Computed values

At the DFT-PBEsol level, site-exchange disorder in hexagonal niobium disilicide (NbSi2) in P6222, hexagonal (long-range order parameter S = 0.50, with 1 fully ordered and 0 fully disordered) (remark: the lattice partly rebuilt itself on relaxing; not fully relaxed) shows a shortest Nb–Nb distance of 2.65 Å, a d_min(Nb–Si) of 2.39 Å and a shortest Si–Si distance of 2.25 Å.

At the DFT-PBEsol level, niobium atoms randomly occupying aluminum lattice sites in tetragonal niobium trialuminide (Al3Nb) in I4/mmm, tetragonal (D0₂₂ structure, 6.2 defects per 100 lattice sites, i.e. 8% of the Al sublattice) shows a shortest Nb–Nb distance of 2.57 Å, a d_min(Nb–Al) of 2.65 Å and a shortest Al–Al distance of 2.66 Å.